Simulation summary

Mo3TaZr2 in P2/m was studied in DFT-PBEsol (remark: without LO-TO splitting), where its highest zone-center phonon frequency equals 210 cm-1.
MgRuGa in Cmcm was studied in DFT-HSE06 (remark: without LO-TO splitting), where its highest zone-center phonon frequency equals 348 cm-1.
Cs2Na2STe in P4mm was studied in DFT-PBEsol (remark: without LO-TO splitting), where its highest zone-center phonon frequency equals 195 cm-1.
AuF2 in Cmce (+2% [001] uniaxial strain, lateral dimensions fixed) was studied in rVV10 (remark: without LO-TO splitting), where its highest zone-center phonon frequency equals 449 cm-1.